Calculated properties

clean Ir(111), surface Ir atom (bonded to 9 Ir, and to C of the adsorbate; 0.1 Å above the adsorbate-free surface's top heavy atom; one of 3 alike) beside intact adsorbed HfCp(NMe2)3, adsorbate coverage of 0.98 per nm²
functional: r2SCAN+rVV10
remark: partly dissociated, with a bond stretched by over 18%
shortest Ir-Ir bond distance: 2.69 Å
largest bond length d(Ir–Ir): 2.81 Å
substrate–adsorbate bond distance d(Ir–C): 2.20 Å